[Boltzmann equation in r2SCAN, with Be's mass set to 37.2] CuBe2BS4 (space group I-42m), temperature: 300, mass of: Be, mass: 37.2: share of κ_lat due to interband phonon tunnelling at 300 K (r2SCAN, Boltzmann equation, mass substitution on one element) = 0.75 %, relative weight of four-phonon processes in the scattering of heat-conducting phonons at 300 K after changing the mass of one atomic species (r2SCAN Boltzmann transport) = 5.7 %, phonon mean free path at 50% cumulative lattice thermal conductivity at 300 K (BTE, r2SCAN, one element's mass changed) = 204.5 nm, a-axis lattice thermal conductivity κ_lat at 300 K with mass substitution on one element (r2SCAN, phonon BTE) = 17.73 W/m-K, κl,b (300 K, BTE, r2SCAN, mass substitution on one element) = 17.73 W/m-K, r²SCAN Boltzmann transport lattice thermal conductivity κ_lat along c at 300 K with an artificial mass for one element = 20.51 W/m-K